Simulation summary

r²SCAN predicts that a (2 1 0)-oriented surface of double perovskite Ba2ScNbO6 has a surface energy of 1.32 J/m2.